With r2SCAN, we obtain for α-phase Ga₂O₃ (space group R-3c) with 3.12% of the Ga atoms replaced by Zr (1.3×10²¹ cm⁻³) (neutral dopants on a regular lattice, r2SCAN cell of the dopant-free crystal, SOC off) (remark: the same calculation in HSE06 missed its lab check) an optical effective mass along the c axis (undoped host, rigid bands, same electron concentration) of 0.454 mₑ and an optical effective mass for E ⊥ c (pure host, rigid bands, equal electron count) of 0.431 mₑ. With TASK on r2SCAN geometries, we obtain for anatase TiO₂:W (I41/amd) with W_Ti on 6.25% of Ti sites, 1.8×10²¹ cm⁻³ (neutral dopants on a regular lattice, r2SCAN cell of the dopant-free crystal, SOC off) (remark: the same calculation in HSE06 missed its lab check) an optical effective mass along the c axis (undoped host, rigid bands, same electron concentration) of 20.8 mₑ and an optical effective mass for E ⊥ c (pure host, rigid bands, equal electron count) of 0.995 mₑ. Calculations on hexagonal WSe₂ (2H, P63/mmc) with 6.25% Sb occupancy of the Se site (2.0×10²¹ Sb atoms/cm³) (layered crystal in bulk form, neutral dopant superlattice, r2SCAN+rVV10 cell parameters of the undoped host, SOC excluded) with r2SCAN on r2SCAN+rVV10 geometries (remark: the same calculation in HSE06 missed its lab check) yield a c-axis optical effective mass of the pure host with the Fermi level rigidly shifted to give the same hole density of 1.45 mₑ and an optical mass for E ⊥ c in the rigid-band model of the undoped crystal at matched hole density of 0.760 mₑ. With TASK on r2SCAN+rVV10 geometries, we obtain for 2H-WSe2 (P63/mmc) with P on 2.08% of the Se sites (6.7×10²⁰ cm⁻³) (bulk layered crystal, periodic array of neutral dopants, at the undoped r2SCAN+rVV10 lattice, no spin-orbit coupling) (remark: the same calculation in HSE06 missed its lab check) a c-axis optical effective mass of the pure host with the Fermi level rigidly shifted to give the same hole density of 1.18 mₑ and an optical mass for E ⊥ c in the rigid-band model of the undoped crystal at matched hole density of 0.708 mₑ.